First-principles data

r²SCAN run on NaAg(NO2)2 [Fdd2] finished: na = 1.502, index of refraction for b-polarized light = 1.828, refractive index for light polarized along the c axis = 1.692
r²SCAN run on BaCaTi₂O₆ [Amm2] finished: na = 2.249, index of refraction for b-polarized light = 2.241, refractive index for light polarized along the c axis = 2.097
r²SCAN run on BaTe3 [P-421m] finished: refractive index for light polarized perpendicular to the c axis = 3.251, refractive index for light polarized along the c axis = 3.554
r2SCAN and r2SCAN+rVV10 run on Sr₄OCl₆ [P6₃mc] finished: refractive index for light polarized perpendicular to the c axis = 1.716, refractive index for light polarized along the c axis = 1.725